Computed values

ordered La4PTe2Se0.5S0.5 (C2/m); r2SCAN; compression modulus: 65 GPa
Fe2RuCrP4 (Pm); r²SCAN+SOC; mean density of states in a window of roughly ±0.2 eV centred on EF: 0.291 states/eV per atom; largest on-site spin moment: 1.479 Bohr magnetons; maximum absolute site-resolved orbital moment m_orb: 0.013 Bohr magnetons
A15 Mo3Ge, under 3 GPa pressure; r2SCAN; cell parameter a: 4.922 Å; crystal density: 10.04 g/cc; average nearest-neighbor distance: 2.533 Å; minimum first-shell distance around Ge: 2.751 Å; longest center-to-vertex distance in the Ge coordination polyhedron: 2.751 Å; (V − V0)/V0: -1.149 % [experimental value: Mo3Ge (cubic, Pm-3n) at ambient pressure: a = 4.93 Å, density = 9.7 g/cm³]
ordered GaP0.5Sb0.5 (Pmc21), keeping the Al2PSb lattice; HSE06; calculated minimum direct energy gap: 0.836 eV